Simulation summary

clean wurtzite ZnO(10-10) surface, ligand transfer O* + TiF4 → O-TiF3* + F*, which hands F to a top Zn atom (originally bonded to 3 O), 1.34 nm² cell by r2SCAN+rVV10 (remark: the ligand ends on another atom) => F-Zn distance in the product between the atoms that were meant to bond 3.19 Å, length of the new Ti-O bond in the product 1.99 Å
clean ruthenium (0001) surface, (dimethylamino)dimethyl(octyl)silane adsorbed, 1.57 nm² cell by rev-vdW-DF2//r2SCAN+rVV10 (remark: this method missed its lab check on desorption; crowded by its periodic images) => molecular adsorption energy (negative if bound) -1.87 eV
Si–N bond cleavage in the silicon nitride cluster model Si(OH)3-N(SiH3)2 by HF with acetic acid in aqueous solution, 3 further explicit waters, etchant at 1 mol/L, its parts already together, associative path by r2SCAN-D4/SMD//B3LYP-D4 (remark: this method missed its lab check) => Gibbs energy of the product complex relative to the separated reactants (25 °C) -33.0 kJ/mol
wurtzite GaN with Mg on 4.17% of the cation sites and Sn on 4.17% of the cation sites, stress-free, one quasi-random Ga44Mg2Sn2N48 cell by r2SCAN+rVV10 => density 6.056 g/cm³, effective polar phonon frequency (perpendicular to c) 550 cm-1, effective polar phonon frequency (along c) 525 cm-1
free pair of neutral nitrogen and germanium atoms, lowest electronic state found, the interaction energy over the bare nuclei's repulsion by scalar-relativistic r2SCAN (remark: not checked against measurements) => screening function (0.9 Å apart) 0.0151, screening function (1 Å apart) 0.00954, screening function (1.1 Å apart) 0.00545, screening function (1.2 Å apart) 0.00255, screening function (1.3 Å apart) 0.000592, screening function (1.4 Å apart) -0.000670
amorphous InGaZnO4 cooled from the melt at 3 K/ps, O atom (bonded to 3 In and 1 Ga at 1.92 to 2.42 Å), defect-free, quenched sample 7 by HSE06 on r2SCAN geometries (remark: such values missed their lab check; a learned potential made the glass) => quadrupole coupling C_Q of ¹⁷O -3.07 MHz
free pair of neutral sodium and cadmium atoms, lowest electronic state found, positive if the Cd end is positive by scalar-relativistic r2SCAN => dipole moment (0.5 Å apart) -0.06 D, dipole moment (0.6 Å apart) -0.20 D, dipole moment (0.7 Å apart) -0.06 D, dipole moment (0.8 Å apart) 1.16 D, dipole moment (0.9 Å apart) -2.40 D, dipole moment (1 Å apart) -2.96 D
amorphous multicomponent oxide with In, Ga and Zn cations in a mole ratio of 1:2:1, O atom (bonded to 1 In, 2 Ga and 1 Zn; 3.04 Å from the defect) at interstitial H (charge +1; as a hydroxyl; nearest metals Ga at 2.4 Å, Ga at 2.4 Å, Zn at 2.4 Å, Ga at 2.7 Å and Zn at 2.9 Å) by HSE06 on r2SCAN geometries (remark: such values missed their lab check; a learned potential made the glass) => quadrupole coupling C_Q of ¹⁷O -1.86 MHz
gaseous La(iPrCp)3, name: tris(isopropylcyclopentadienyl)lanthanum by ωB97X-D3(BJ) => zero-point energy 13.852 eV
star-C4 adsorbed on Si-terminated CoSi2(111), star-C4: three bare carbon atoms around a fourth by RPBE//rev-vdW-DF2 (remark: the same calculation in rev-vdW-DF2 missed its lab check) => formation energy (against CH4(g) and H2(g)) 10.18 eV
monoanion [WOF4(OH)]⁻ in water solution, octahedral, singlet by ωB97M-V/SMD//B3LYP-D4 with 12 explicit outer waters => total intrinsic atomic orbital charge on the outer waters -0.05 e
free pair of neutral vanadium and silver atoms, lowest electronic state found, the interaction energy over the bare nuclei's repulsion by scalar-relativistic r2SCAN (remark: not checked against measurements) => screening function (0.6 Å apart) 0.0388, screening function (0.7 Å apart) 0.0252, screening function (0.8 Å apart) 0.0168
non-crystalline In-Zn oxide of metal composition In:Zn = 1:2, In atom (with a share of the trapped electrons; neighbours O at 2.08, 2.13, 2.20 and 2.26 Å; nearest metal In at 2.82 Å; 4.81 Å from the defect) at an O vacancy holding one H (charge -1; as H on metal; the missing O was bonded to 1 In and 2 Zn; nearest metals Zn at 1.8 Å, Zn at 2.0 Å, In at 2.2 Å, In at 3.2 Å and Zn at 3.3 Å) by LAK on r2SCAN geometries (remark: such values missed their lab check, which had only other elements; a learned potential made the glass; it may ionize in a larger cell; metals trap two of the electrons, and in HSE06 such forms are almost never as stable as charge +1) => quadrupole coupling C_Q of ¹¹⁵In 243 MHz, field-gradient asymmetry η 0.75
hydroxyl-terminated α-Al2O3(0001), 15.3 bridging OH per nm², reaction O-MoF5* + H2O → O-MoF4(OH)* + HF (co-reactant's ligand exchange; following O-H* + MoF6 → O-MoF5* + HF; the grafted Mo is bonded to one O of the surface), 1.37 nm² cell by transition-state theory on r2SCAN+rVV10 (remark: this method missed its lab check on barriers; the saddle may be that of another motion) => log10 of the rate of crossing the barrier in s⁻¹ (from the gas at 1 Torr, per free site, 100 °C) -0.1, log10 of the rate of crossing the barrier in s⁻¹ (from the gas at 1 Torr, per free site, 200 °C) -0.2, log10 of the rate of crossing the barrier in s⁻¹ (from the gas at 1 Torr, per free site, 300 °C) -0.3, log10 of the rate of crossing the barrier in s⁻¹ (from the gas at 1 Torr, per free site, 400 °C) -0.3, log10 of the rate constant of crossing the barrier in s⁻¹ (from the adsorbed state, 100 °C) 1.6, log10 of the rate constant of crossing the barrier in s⁻¹ (from the adsorbed state, 200 °C) 3.3
dissociation of gas-phase GeCl3Br⁺ into GeCl3⁺ and Br by ωB97M-V//ωB97X-D3(BJ) (remark: not checked against measurements) => dissociation energy at 0 K 0.76 eV
bare Ag(111) substrate, ordered monolayer of the thiol C6H5F9S (R-SH → RS* + ½ H2, R = 1H,1H,2H,2H-perfluorohexyl), 2.78 molecules per nm², 1 per cell by BEEF-vdW on rev-vdW-DF2 geometries (remark: not checked against measurements) => work function of the uncoated surface 4.65 eV
single Sb atom on suspended single-layer 1H-MoTe2 with one V_Te in the top face, where it lands from below by r2SCAN+rVV10 => Bader charge of Sb 0.19 e, Hirshfeld moment of Sb 1.69 μB, net spin moment 3 μB, shortest Sb-Te distance 2.81 Å
an isolated pair of neutral Si and Cr atoms, lowest electronic state found, classical scattering by the repulsive part of the potential, by centre-of-mass energy by scalar-relativistic r2SCAN (remark: not checked against measurements) => momentum-transfer cross section (at 100 eV) 3.03 Å², momentum-transfer cross section (at 300 eV) 1.80 Å², momentum-transfer cross section (at 1000 eV) 0.825 Å², momentum-transfer cross section (at 3000 eV) 0.371 Å²
clean tungsten (110) surface, 1-octanethiol adsorbed, 1.48 nm² cell, gas at 10 Pa by transition-state theory on r2SCAN+rVV10 => log10 of the equilibrium fractional coverage by the intact molecule, ignoring reactions (250 °C) 0.0
reaction Al(CH3CH(CH2)CH3)2(CH3)* → Al(CH3CH(CH2)CH3)(CH3)* + CH3CH(CH2)CH3* on Al-terminated γ-TiAl(110) by RPBE//rev-vdW-DF2 (remark: this method puts whole depositions too far uphill) => reaction energy (each species adsorbed separately) -0.50 eV
(N,N'-diisopropylacetamidinato)copper dimer adsorbed on α-cristobalite SiO2(101) with 4.9 single silanols per nm², coverage 0.61 per nm², intact by rev-vdW-DF2//r2SCAN+rVV10 (remark: the same calculation in r2SCAN+rVV10 missed its lab check) => adsorption energy (negative if bound) -1.47 eV
RuAl [Pm-3m], step along [011] on the Al-ended (100) surface, unreconstructed, one layer high, from the vicinal (5 -1 1) surface with terraces 10.5 Å wide, second lowest-energy edge termination in PBEsol at midway chemical potentials, whose least coordinated atom is Al with 4 neighbours, with 1 more Al atom per period than the crystal and its terraces would have by RPBE on rescaled PBEsol geometries (remark: the same calculation in r2SCAN+rVV10 missed its lab check) => step formation energy per period (chemical potentials midway between the pure elements' limits) 1751 meV, step formation energy per length (chemical potentials midway between the pure elements' limits) 410.0 meV/Å, step formation energy per period (Ru-rich, at pure Ru's chemical potential) 2381 meV, step formation energy per period (Al-rich, at pure Al's chemical potential) 1122 meV
clean Si(001)-2×1 with one C atom at the nearest top-layer site of the same type, not bonded to the site, reaction SiH3CH3(g) → SiH2CH3* + H* (dissociative adsorption) at the two atoms of one dimer (bare Si and bare Si), 2.36 nm² cell by transition-state theory on r2SCAN+rVV10 (remark: this method missed its lab check on barriers) => log10 of the rate constant of crossing the barrier in s⁻¹ (from the adsorbed state, 800 °C) 11.1, log10 of the rate constant of crossing the barrier in s⁻¹ (from the adsorbed state, 1000 °C) 11.3
V_O near the a-Al2O3/a-In3GaZn2O8 interface, 5.2 Å into the amorphous Al2O3 from interface 2, at a site bonded to 3 Al by HSE06 (remark: one site in one model) => net spin moment (charge state +1) 1 μB, shortest distance across the vacancy, Al-Al (charge state +1) 3.07 Å, largest Hirshfeld spin of one atom, on Al (charge state +1) 0.31 μB